DFT results

ordered Ba2Sb0.75P0.25 (No. 38) by r2SCAN meta-GGA → maximum phonon frequency at Γ (simulation cell) 158.9 cm^-1
NaCl-type HgO by PET-OMAD-S (machine-learned potential) → maximum phonon frequency at Γ (simulation cell) 319.9 cm^-1
Au2In5Sn3 (No. 1) by r2SCAN meta-GGA → maximum phonon frequency at Γ (simulation cell) 138.9 cm^-1
V3Cr (No. 225) by PET-OMAD-S (machine-learned potential) → maximum phonon frequency at Γ (simulation cell) 302.7 cm^-1, mixing enthalpy (reference states: V and Cr, both in space group Im-3m) -49.48 meV/atom